DFT results

[DFT (r2SCAN)] cubic AlAs (F-43m, #216), equitriaxial tensile stress state: 3B (3 × bulk modulus) = 228 GPa